Calculated properties

* Hf3ZrO8 (R-3m), at 10 GPa: DFT-r2SCAN volume 10.4 Å³/atom
* Ge1 In2 Mg1 O8 Tl2 (Cm): DFT-PBEsol volume 14.4 Å³/atom